crystal; symmetry; method; magnetic moment per atom [μB/atom]
CoCu₂In₄; R3̄m; DFT-r2SCAN; 0.23